DFT results

crystal, space group, functional, result
Ni2CuGe4O12, P-1, r²SCAN+U, first-neighbor distance r(Ge–O) 1.73 Å; first-neighbor distance r(Cu–O) 1.84 Å; first-neighbor distance r(Ni–O) 1.99 Å
Sc8RhGa2, C2/m, r²SCAN, first-neighbor distance r(Sc–Rh) 2.66 Å; first-neighbor distance r(Sc–Ga) 2.78 Å
Ga2Sc4S, C2/m, r²SCAN, first-neighbor distance r(Sc–S) 2.53 Å; shortest Ga–Ga distance 2.55 Å
Au5Sr6Sb, Immm, r²SCAN, first-neighbor distance r(Sr–Au) 3.25 Å; first-neighbor distance r(Sr–Sb) 3.35 Å
RuMnBaAs2, I-4m2, r²SCAN, first-neighbor distance r(Mn–As) 2.46 Å; first-neighbor distance r(Ru–As) 2.46 Å; first-neighbor distance r(Ba–As) 3.42 Å
Sn4Mg3CaBa2, P-4m2, r²SCAN, first-neighbor distance r(Mg–Sn) 2.80 Å; first-neighbor distance r(Ca–Sn) 3.08 Å; first-neighbor distance r(Ba–Mg) 3.77 Å
Cu2Pd3Ca3, Cmcm, r²SCAN, first-neighbor distance r(Pd–Cu) 2.51 Å; first-neighbor distance r(Ca–Cu) 3.01 Å; first-neighbor distance r(Ca–Pd) 3.01 Å
Cs3PaCl7, Cm, r²SCAN+rVV10, first-neighbor distance r(Pa–Cl) 2.67 Å; first-neighbor distance r(Cs–Cl) 3.32 Å